{"formula": "ZnSiP2", "sg": "C2", "xc": "MACE-MPA-0 (machine-learned potential)", "volume per atom [Å³ per atom]": 19.6}
{"formula": "Cu2HgSnSeS3", "sg": "Cm, No. 8", "xc": "r2SCAN", "volume per atom [Å³ per atom]": 22.1}
{"formula": "HgInPSe", "sg": "R3m, No. 160", "xc": "PET-OMat-S (machine-learned potential)", "volume per atom [Å³ per atom]": 28.4}
{"formula": "AlInGe2O7", "sg": "Imma, No. 74", "xc": "r2SCAN", "volume per atom [Å³ per atom]": 9.9}